DFT results

dhcp copper (0001) surface, 4.1 Å thick layer by LDA (VWN) (remark: doubtful: it includes the strain energy of another functional's geometry) → surface energy 1.80 J/m^2 [measured: Cu (Fm-3m): mean surface energy 1.78 J/m²]
CoCu (10-10) surface (P-3m1), 8.7 Å thick layer by PBE → surface energy 1.83 J/m^2